DFT results

We ran r2SCAN+rVV10 on an N atom (in C4H13N2Si; bonded to 2 C and Si; one of 2 alike) of reacted SiH(NMe2)3 (split into C4H13N2Si (on O) and C2H6N (on Si)) on dried a-SiO$_2$ slab with a free OH coverage of 1.4 nm⁻² and strained Si exposed at the surface (surface coverage 0.69 nm⁻²) (remark: one small patch, and a learned potential made the glass; the surface is metastable, as it has a lower form; other products may be lower) and found that its interatomic distance between bonded N and C atoms is 1.45 angstrom, its interatomic distance between bonded N and Si atoms is 1.71 angstrom and its height h above the top non-H atom of the adsorbate-free slab is 1.9 angstrom.